crystal	space group	system	theory	remark	result
PbPdO2	No. 74	-	GGA-PBEsol	-	near-Fermi-level density of states (DOS, window half-width ≈ 0.4 eV) 0.109 states/eV per atom
Pt3TeS3Se2	No. 156	S-site O (O_S) (site 1 of 3), 1 in 12	HSE06+D3(BJ)	-	near-Fermi-level density of states (DOS, window half-width ≈ 0.4 eV) 0.144 states/eV per atom
Pt2PdAu9	P4/mmm	-	AM05	-	near-Fermi-level density of states (DOS, window half-width ≈ 0.4 eV) 0.465 states/eV per atom
Y2Sc3	No. 139	Sc-site Ta (Ta_Sc) (next to 8 Sc and 4 Y), 1 in 15	r²SCAN	-	near-Fermi-level density of states (DOS, window half-width ≈ 0.4 eV) 1.547 states/eV per atom
Mg3Ag2Ga9	No. 12	-	PBEsol+D3(BJ)	-	near-Fermi-level density of states (DOS, window half-width ≈ 0.4 eV) 0.293 states/eV per atom
IrAl3	No. 194	Ir-site Cd (Cd_Ir), 25% Cd	HSE	doubtful: the cells may differ in a second way, such as a distortion that only some of them made, so their differences needn't come from the stated change	near-Fermi-level density of states (DOS, window half-width ≈ 0.4 eV) 0.211 states/eV per atom
Mg2NiCoSb2	No. 72	-	HISS	-	near-Fermi-level density of states (DOS, window half-width ≈ 0.4 eV) 0.189 states/eV per atom; spin polarisation of the electronic states near the Fermi level 6.92 %; largest local magnetic moment (spin contribution) 1.852 Bohr magnetons
La3Bi2Te	No. 164	-	DFT-LDA	-	near-Fermi-level density of states (DOS, window half-width ≈ 0.4 eV) 0.448 states/eV per atom
Au2In6Sn	No. 164	neutral Au-site vacancy (V_Au), 36-atom cell	r²SCAN	-	near-Fermi-level density of states (DOS, window half-width ≈ 0.4 eV) 0.348 states/eV per atom
SnSi3C	No. 8	neutral Sn-site vacancy (V_Sn) (4-fold site), 30-atom cell	HSE	-	near-Fermi-level density of states (DOS, window half-width ≈ 0.4 eV) 0.166 states/eV per atom
Mn3GaN	R-3m	-	GGA-PBEsol	doubtful: the average over energy may be far from the value at the Fermi level itself, and can even change the other way	near-Fermi-level density of states (DOS, window half-width ≈ 0.4 eV) 0.768 states/eV per atom; spin polarisation of the electronic states near the Fermi level -14.83 %
NiGe	No. 129	Ni-site Pt (Pt_Ni), 1 in 16	HSE	-	near-Fermi-level density of states (DOS, window half-width ≈ 0.4 eV) 0.241 states/eV per atom
Ti10PtSb5	No. 97	neutral Ti-site vacancy (V_Ti) (6-fold site), 32-atom cell	GGA-PBEsol	-	near-Fermi-level density of states (DOS, window half-width ≈ 0.4 eV) 1.018 states/eV per atom
Fe6GeSi	P4/mmm	neutral Fe-on-Ge antisite, 32-atom cell	SCAN+rVV10	-	near-Fermi-level density of states (DOS, window half-width ≈ 0.4 eV) 0.541 states/eV per atom; spin polarisation of the electronic states near the Fermi level -25.99 %; total spin magnetic moment of the cell 59.73 Bohr magnetons; largest local magnetic moment (spin contribution) 2.768 Bohr magnetons
Y2PtSi3	No. 69	-	HSE	-	near-Fermi-level density of states (DOS, window half-width ≈ 0.4 eV) 0.296 states/eV per atom
Sr2CuO3	No. 71	-	GGA-PBEsol	-	near-Fermi-level density of states (DOS, window half-width ≈ 0.4 eV) 0.124 states/eV per atom
HfTaSnS6	No. 156	neutral Ta-site vacancy (V_Ta), 36-atom cell	optB88-vdW	-	near-Fermi-level density of states (DOS, window half-width ≈ 0.4 eV) 0.211 states/eV per atom
WAs2	No. 12	W-site Ta (Ta_W), 25% Ta	HSE	-	near-Fermi-level density of states (DOS, window half-width ≈ 0.4 eV) 0.359 states/eV per atom
Ta2NiAl3	No. 166	Ni-site Cu (Cu_Ni), 1 in 4	r2SCAN+SOC	-	near-Fermi-level density of states (DOS, window half-width ≈ 0.4 eV) 0.457 states/eV per atom
Co2Ni3Al5	No. 12	-	MS2	-	near-Fermi-level density of states (DOS, window half-width ≈ 0.4 eV) 0.571 states/eV per atom
TaNb3AsP3	Cm	-	r2SCAN+SOC	-	near-Fermi-level density of states (DOS, window half-width ≈ 0.4 eV) 0.211 states/eV per atom
Cu2SnTe3	No. 44	-	GGA-PBEsol	doubtful: the cell isn't fully relaxed	near-Fermi-level density of states (DOS, window half-width ≈ 0.4 eV) 0.244 states/eV per atom
MoReS3Se	No. 25	Re-site Bi (Bi_Re) (next to 4 S and 2 Se), 1 in 4	vdW-DF3-opt1	-	near-Fermi-level density of states (DOS, window half-width ≈ 0.4 eV) 0.410 states/eV per atom
TiNb2	No. 139	Ti-site Ta (Ta_Ti), 1 in 9	r²SCAN	-	near-Fermi-level density of states (DOS, window half-width ≈ 0.4 eV) 1.511 states/eV per atom
Ti3ZnAl2	No. 123	Al-site Pb (Pb_Al), 1 in 18	r2SCAN+rVV10	-	near-Fermi-level density of states (DOS, window half-width ≈ 0.4 eV) 0.825 states/eV per atom
ordered Hf0.75Ti0.25Se1.25Te0.75	No. 156	Se-site Cl (Cl_Se) (site 5 of 5), 20% Cl	r²SCAN	-	near-Fermi-level density of states (DOS, window half-width ≈ 0.4 eV) 0.397 states/eV per atom
Rb2NbBr4I2	I4/mmm	neutral Rb vacancy, 36-atom cell	r2SCAN+SOC	doubtful: a missing or small moment may come from starting with too little spin, or none	near-Fermi-level density of states (DOS, window half-width ≈ 0.4 eV) 0.720 states/eV per atom
Hf7C2N5	No. 139	Hf-site Mo (Mo_Hf) (site 3 of 4), 14.3% Mo	AM05	-	near-Fermi-level density of states (DOS, window half-width ≈ 0.4 eV) 0.325 states/eV per atom
Sr2Pt4AlSi3	P-4m2	-	HSE	-	near-Fermi-level density of states (DOS, window half-width ≈ 0.4 eV) 0.437 states/eV per atom
CaAgCu4	No. 216	Ca-site Hf (Hf_Ca), 1 in 4	HSEsol	-	near-Fermi-level density of states (DOS, window half-width ≈ 0.4 eV) 0.375 states/eV per atom
ordered ScAs0.5Sb0.5	No. 166	Sb-site Te (Te_Sb), 1 in 7	mTASK	-	near-Fermi-level density of states (DOS, window half-width ≈ 0.4 eV) 0.146 states/eV per atom
TaMoSe3Te	No. 8	-	MS-B86bl	-	near-Fermi-level density of states (DOS, window half-width ≈ 0.4 eV) 0.354 states/eV per atom